In4CuAg [I422] | r²SCAN+SOC | density of electronic states g(E) within roughly 0.4 eV on either side of the Fermi level: 0.356 states/eV per atom
Ga3P2As (010) [Imm2], 5.9 Å thick | PBE | nearest-neighbor distance averaged over all atoms: 2.388 Å | film thickness (nucleus to nucleus): 4.361 Å | shortest interatomic contact: 2.356 Å